| Formula | Space group | System | Functional | Remark | Result |
|---|---|---|---|---|---|
| the gas-phase ion-pair formation e⁻ + SeMe(SMe) → Se(SMe)⁻ + CH3⁺ + e⁻ | - | - | PBE0-D3(BJ)//ωB97X-D3(BJ) | not checked against measurements | thermochemical threshold energy at 0 K 10.51 eV |
| gaseous fluoromethane (CH3F) | - | C atom (bonded to 3 H and F), isolated gas-phase molecule | HSE06 ΔSCF on r2SCAN+rVV10 geometries | - | core-level C 1s binding energy (from the vacuum level, calibrated to one measured line) 293.63 eV; core-level C 1s binding-energy shift (relative to C bonded to 4 H in gaseous CH4) 2.79 eV |
| pristine Mo(110) | - | ordered monolayer of the amine C6H7N (R-NH2 → RNH2*, R = phenyl), 3.58 molecules/nm², 1 per cell | rev-vdW-DF2 | this kind of calculation missed its lab check; such tilts were far too large | tilt of the tails from the surface normal 63 degrees |
| gas-phase reaction Cu(hfac)(cod) → Cu(cod) + hfac | - | cod: 1,5-cyclooctadiene, hfac: hexafluoroacetylacetonate | a collision-limit estimate on ωB97M(2)//PBE0-D3(BJ) with Lindemann falloff | not checked against measurements | log10 of an upper bound on the rate constant in s⁻¹ (300 °C, in 100 Pa of N2) -25.4 |
| bare Ru(0001) surface | - | reaction N2H4 → NHNH2* + H* (dissociative adsorption), 1.01 nm² slab cell | r2SCAN+rVV10 | - | Bader charge of the reacting Ru atom at the transition state 0.19 e; Bader charge of the reacting N atom at the transition state -0.71 e; Bader charge of the reacting H atom at the transition state 0.06 e |
| AlN(0001), with three F for every four top Al atoms | - | etch step *AlF + HF(g) → *AlF-F + H (on 1 N) (HF splitting its H-F bond), at a site with one N that starts bonded to Al at 1.91, Al at 1.91, Al at 1.91 and Al at 1.91 Å, 1.00 nm² cell | r2SCAN+rVV10 | the polar slab has an unscreened field | zero-point correction to the adsorption energy before reaction 0.07 eV; zero-point correction to the reaction energy (from the separated reactants to the product) 0.12 eV |
| amorphous multicomponent oxide with In, Ga and Zn cations in a mole ratio of 1:1:2 | - | O atom (bonded to 1 In and 2 Zn; 2.94 Å from the defect) at interstitial H (charge -1; as H on metal; nearest metals Zn at 1.7 Å, Zn at 1.9 Å, In at 2.2 Å, Zn at 2.7 Å and Ga at 3.5 Å) | HSE06 on r2SCAN geometries | such values missed their lab check; a learned potential made the glass; usually not the lowest form at this charge | quadrupole coupling C_Q of ¹⁷O 4.90 MHz |
| zinc indium gallium oxide (ZnInGaO₄) | R3m | calcium replacing gallium (Ca_Ga), ordered cell, q = -1, no phonon-electron scattering, isotropic average | HSE06 (partly with r2SCAN force constants) + T-matrix and Boltzmann transport | the same calculation in r2SCAN missed its lab check on dopants that give free carriers; the defect's scattering is probably a little low; the real, disordered material conducts heat much less well | threshold defect concentration (lowering the lattice thermal conductivity at 300 K by 10%) 9.7e+19 cm⁻³ |
| Y5Ru2 | C2/c | r2SCAN structure, axes b < c < a | PBEsol + Boltzmann transport with a constant relaxation time | the same calculation in r2SCAN missed its lab check on Hall coefficients for a constant mean free path | ordinary weak-field Hall coefficient at 295 K (negative if electron-like) (averaged over directions) -9.95 ×10⁻¹⁰ m³/C |
| 3C-SiC | F4̄3m | germanium replacing carbon (Ge_C), electrically neutral | r2SCAN + T-matrix and Boltzmann transport | this method missed its lab check; may not be converged in the phonon mesh | threshold defect concentration (lowering the lattice thermal conductivity at 300 K by 10%) 2.6e+18 cm⁻³; threshold defect concentration (lowering the lattice thermal conductivity at 300 K by 50%) 6.7e+19 cm⁻³ |
| gas-phase reaction SiHMe3 + H2O → SiHMe2(OH) + CH4 | - | - | CCSD(T)//PBE0-D3(BJ) | not checked against measurements; the barrier from the reactants' complex may be much higher | activation enthalpy at 298 K (one step, from separated reactants) 197.7 kJ/mol |
| gas-phase reaction Sc(dmap)3 → Sc(dmap)2 + dmap | - | dmap: 1-dimethylamino-2-propoxo | a collision-limit estimate on ωB97M(2)//PBE0-D3(BJ) | not checked against measurements; the functionals disagree widely | log10 of an upper bound on the high-pressure rate constant in s⁻¹ (200 °C) -35.8; log10 of an upper bound on the high-pressure rate constant in s⁻¹ (300 °C) -25.7; log10 of an upper bound on the high-pressure rate constant in s⁻¹ (400 °C) -18.6 |
| Al7BN8 | Cm | Sn on Al's site, an ordered alloy, on the 4b site with 4 N neighbours at a mean 1.90 Å | DD-RSH-CAM | - | distance from the Sn atom to its nearest neighbour, N (charge +1) 1.99 Å; displacement of the Sn atom from the lattice site (charge +1) 0.03 Å; distance from the Sn atom to its nearest neighbour, N (charge 0) 2.05 Å; displacement of the Sn atom from the lattice site (charge 0) 0.19 Å; distance from the Sn atom to its nearest neighbour, N (charge -1) 2.10 Å; displacement of the Sn atom from the lattice site (charge -1) 0.30 Å |
| gas-phase dissociative ionization e⁻ + FeCpEt(CO) → FeCpEt⁺ + CO + 2 e⁻ | - | - | B2GP-PLYP-D3(BJ)//ωB97X-D3(BJ) | not checked against measurements; a ground state's spin is unsure; spin-contaminated; a structure keeps a stray imaginary mode | thermochemical threshold energy at 0 K 8.98 eV |
| bromellite (BeO) | - | vacancy-mediated copper diffusion on the beryllium sublattice, path: the lowest for long-range travel within one plane, charge -2 | DFT-r2SCAN | not checked against measurements | migration barrier 1.98 eV |
| amorphous Al₂O₃ surface bearing 7.2 OH groups per nm² | - | reaction O-H* + HfCl4 → O-HfCl3* + HCl at a full inhibitor layer of butylphosphonic acid (bound by BuPO3H2 + OH* → PC4H10O3* + H2O; 5.4 per nm²), less one molecule per cell,, cell footprint 1.11 nm², gas pressure set to 10 Pa | transition-state theory on rev-vdW-DF2//r2SCAN+rVV10 | not checked against measurements; from a constrained structure, not a true saddle; one patch of a glass that a learned potential made; the products lie above the transition state; the reference layer relaxed to a lower form; the slab has a lower form; the top may be a constrained point on the way into the layer; with estimated vibrations | log10 of the net rate per site in s⁻¹, ignoring competing reactions (150 °C) -3.6; log10 of the net rate per site in s⁻¹, ignoring competing reactions (250 °C) -2.6; log10 of the net rate per site in s⁻¹, ignoring competing reactions (350 °C) -2.0 |
| free-standing (112) slab of tetragonal (P42/nmc) ZrO₂ with 8 cation layers | - | indexing cell: 3.6 × 3.6 × 5.2 Å, surface substitution: O → 2 F, count on each face: 1 per 37 Å² cell | r2SCAN+rVV10 | the same calculation in HSE06 missed its lab check; it may have no barrier to the lower form; only metastable; the k-mesh can miss a band edge | ionisation energy (from the bulk band edge, mean of both faces) 8.79 eV |
| Ga₂O₃ with an amorphous structure | - | Ga atom (bonded to 4 O; 3.86 Å from the defect) at an O vacancy holding two H (charge +2; as one H on metal and a hydroxyl; the missing O was bonded to 4 Ga; nearest metals Ga at 1.8 Å, Ga at 2.1 Å, Ga at 2.2 Å, Ga at 2.4 Å and Ga at 3.3 Å) | DFT-r2SCAN | such values missed their lab check; a learned potential made the glass | quadrupole coupling C_Q of ⁷¹Ga 11.9 MHz; field-gradient asymmetry η 0.27 |
| bare NiSi(010), in the setting Pnma, whose b is the shortest axis | - | surface Si atom (bonded to 4 Ni and Si, and to Ni of the adsorbate; level with the adsorbate-free surface's top heavy atom) beside reacted Ni(CO)4 (split into C3NiO3 (on Ni and Si) and CO (on Ni)), coverage 0.89 per nm² | PBEsol ΔSCF on r2SCAN+rVV10 geometries | its lab check passed, but had no case like this; the thin slab distorts; the surface is metastable, as it has a lower form; other products may be lower | core-level Si 2p3/2 binding energy (from the Fermi level, calibrated to one measured line) 99.68 eV; core-level Si 2p3/2 binding-energy shift (relative to the substrate's own line) -0.08 eV |
| wurtzite-type AlN with scandium substituted on 41.7% of the cation sites | - | (0001) growth plane, +2% biaxial strain, disorder represented by a single quasi-random Al₂₈Sc₂₀N₄₈ supercell | r2SCAN+rVV10 | the same calculation in HSE06 missed its lab check | calculated band gap (counting any defect levels) 2.81 eV |
| amorphous Si3N4 with 4.3 NH2 and 4.3 NH per nm² | - | thiophene adsorbed, 1.16 nm² cell | transition-state theory on ωB97M-V//r2SCAN+rVV10 | not checked against measurements; one patch of a glass that a learned potential made; the slab has a lower form | Arrhenius activation energy of molecular desorption (250 °C) 0.50 eV; log10 of the rate constant of molecular desorption in s⁻¹ (150 °C) 9.7; log10 of the rate constant of molecular desorption in s⁻¹ (250 °C) 10.8; log10 of the rate constant of molecular desorption in s⁻¹ (350 °C) 11.6; log10 of the rate constant of molecular desorption in s⁻¹ (450 °C) 12.1 |
| lead zirconium titanium oxide (Pb₂ZrTiO₆) | R3m | ruthenium replacing lead (Ru_Pb), Wyckoff 3a site, 9-fold coordinated by O, mean neighbour distance 2.77 Å | DD-RSH-CAM | this charge state isn't settled | distance from the Ru atom to its nearest neighbour, O (charge 0) 2.02 Å; displacement of the Ru atom from the lattice site (charge 0) 1.35 Å; distance from the Ru atom to its nearest neighbour, O (charge -1) 2.05 Å; displacement of the Ru atom from the lattice site (charge -1) 1.52 Å; distance from the Ru atom to its nearest neighbour, O (charge -2) 2.11 Å; displacement of the Ru atom from the lattice site (charge -2) 2.07 Å |
| bare Cu(111) surface | - | reaction AlH3(NMe3) → AlH3* + NMe3* (AlH3(NMe3) = trihydrido(trimethylamine)aluminium), cell footprint 0.88 nm², gas pressure set to 10 Pa | transition-state theory on r2SCAN+rVV10 | this method missed its lab check on sticking probabilities; the saddle may be that of another motion; with estimated vibrations | log10 of the prefactor of the reaction from the adsorbed state in s⁻¹ (250 °C) 12.9; log10 of the rate constant of the reaction from the adsorbed state in s⁻¹ (250 °C) 5.4 |
| polar o-Hf₀.₅Zr₀.₅O₂ with 3.12% of the cations replaced by Ca and 1.56% of the O sites left vacant as compensation | - | film orientation (001), biaxial strain -2%, one Zr₁₆Hf₁₅CaO₆₃ SQS, switching path: uniform, via Pbcm, oxygen through the cation planes | DFT (LDA) | not checked against measurements | switching barrier 134.2 meV per formula unit; energy of the reversed state relative to the start, with the dopants left in place 0.7 meV per formula unit; spontaneous polarization (half the charge switched along c) 66.1 μC/cm² |
| MFM capacitor at V = 0 (film: Pca21 Hf₀.₅Zr₀.₅O₂ (001), both electrodes: W (110)) | - | 8 cation planes thick, ordered alloy, bcc W strained to fit the film, abrupt single-domain model, polarization counted from cubic fluorite, with 1 O added for each outermost cation at its top interface, at the bottom electrode | TASK on r2SCAN+rVV10 geometries | the same calculation in r2SCAN+rVV10 missed its lab check; includes any change in the interface's bonding | change in the electron barrier on polarization switching (pointing away from the electrode minus toward it) -0.48 eV |
| fluorinated (1̄11)-oriented slab of monoclinic HfO₂ with 18.3 × 10¹⁴ fluorine atoms per cm² | - | ligand transfer F* + SOCl2 → Cl* + SOFCl, which hands Cl to a top Hf atom (originally bonded to 5 F and 3 O), lateral cell area of 1.31 nm² | r2SCAN+rVV10 | the starting site has a lower form; the surface is metastable, as it has a lower form | zero-point correction to the adsorption energy before reaction 0.04 eV |
| gaseous NiCl2 | - | name: nickel dichloride | r2SCAN-D4//ωB97X-D3(BJ) | not checked against measurements; a ground state's spin is unsure | adiabatic ionization energy 11.34 eV |
| the gas-phase dissociative ionization e⁻ + Sn(SiMe3)Cl3 → SnCl3⁺ + SiMe3 + 2 e⁻ | - | - | ωB97M-V//ωB97X-D3(BJ) | not checked against measurements | thermochemical threshold energy at 0 K 11.86 eV |
| wurtzite-type CoO(0001) surface with a bridging OH coverage of 5.7 nm⁻² (model of the native oxide of Co) | - | reaction MoO2Cl2 → MoO2Cl* + Cl* at a full inhibitor layer of acetic acid (bound by AcOH + OH* → C2H3O2* + H2O; 5.7 per nm²), lateral cell area: 1.40 nm² | HSE06-D3(BJ)//r2SCAN+rVV10 | not checked against measurements; from a constrained structure, not a true saddle; its electronic state is in doubt | activation barrier (from the adsorbed state) 1.10 eV |
| the reaction Al(CH3)3Cl* → Al(CH3)3* + Cl* on Al-terminated Al3Ta(110) | - | - | harmonic transition-state theory on r2SCAN+rVV10//rev-vdW-DF2 | the same calculation in rev-vdW-DF2 missed its lab check on barriers; only an estimate, as no saddle converged | log10 of the forward rate constant in s⁻¹ (200 °C) 9.2; log10 of the forward rate constant in s⁻¹ (300 °C) 10.0; log10 of the forward rate constant in s⁻¹ (400 °C) 10.5; log10 of the backward rate constant in s⁻¹ (300 °C, per site at unit coverages) 6.4 |
| the gas-phase dissociative ionization e⁻ + Zr(NH2) → Zr⁺ + NH2 + 2 e⁻ | - | - | PBE0-D3(BJ)//ωB97X-D3(BJ) | not checked against measurements; a ground state's spin is unsure; an atom's spin-orbit lowering may be too small | thermochemical threshold energy at 0 K 10.33 eV |
| C | Fd3̄m | calcium on a lattice site (Ca_C) | DFT-HSE06 | not converged with the cell's size; the host's gap may be too narrow | transition level above valence band (-1/-2) 3.86 eV; transition level below conduction band (-1/-2) 1.44 eV |